DFT results

1. Co₄Pt in No. 11: r2SCAN+rVV10 ρ_calc 12.32 g cm⁻³, ΔE vs. competing phases 36 meV atom⁻¹, E_coh 5.27 eV atom⁻¹, density of states at the Fermi energy 0.71 per eV per atom
2. LiB₆C in No. 38: r2SCAN+rVV10 volume per atom 7.4 Å³/atom
3. Dy₃Sb₂Te in No. 71: r2SCAN+rVV10 formation energy from the elements -1.49 eV atom⁻¹
4. NaPt₃Ga₂ in No. 191: r2SCAN meta-GGA bulk modulus 135 GPa